| crystal | space group | functional | result |
|---|---|---|---|
| F3Lu2N3Y2 | Pm | PET-MAD-S 1.6 (machine-learned potential) | highest zone-centre vibration of the computed cell 660.6 cm⁻¹ |
| ordered Zn0.75Cd0.25Se | P-43m | PET-OMAD-S (machine-learned potential) | highest zone-centre vibration of the computed cell 209.4 cm⁻¹; energy of mixing from CdSe and ZnSe in the F-43m structure 11.31 meV/atom |
| AgBr6InK2 | Fm-3m | PBEsol | highest zone-centre vibration of the computed cell 180.5 cm⁻¹ |
| ZB InP | - | r²SCAN | highest zone-centre vibration of the computed cell 323.8 cm⁻¹ |
| zircon-type O4SiZr | - | PBE | highest zone-centre vibration of the computed cell 974.4 cm⁻¹ |